LaThSe4Cl4 [C2] | HSE06+D3(BJ) (remark: doubtful: the cell and its end members may not have kept one structure) | formation energy referenced to the C2/m phases of ThSe2Cl2 and LaSe2Cl2: -9.545 meV atom⁻¹